Computed values

| formula | space group | system | theory | result |
|---|---|---|---|---|
| clean W(110) | - | surface W atom (bonded to 10 W; level with the surface's top heavy atom; one of 16 alike) | r²SCAN on r²SCAN+rVV10 geometries | W Bader charge (ground state) -0.06 e; final-state Bader charge of W, including the core-hole charge -0.63 e |
| 2H-WSe2 | No. 194 | N atom occupying a Se lattice site, 2H phase, at the experimental lattice parameters, q = -1 | r2SCAN | mean QTAIM charge q(W) of 3 atoms 2.0 Å from the centre of the defect 1.31 e; Bader effective charge of an individual Se atom at a distance of 2.9 Å from the defect center -0.54 e; mean QTAIM charge q(Se) of 6 atoms 3.3 Å from the centre of the defect -0.57 e; mean QTAIM charge q(W) of 3 atoms 3.9 Å from the centre of the defect 1.10 e; mean QTAIM charge q(Se) of 3 atoms 4.2 Å from the centre of the defect -0.57 e |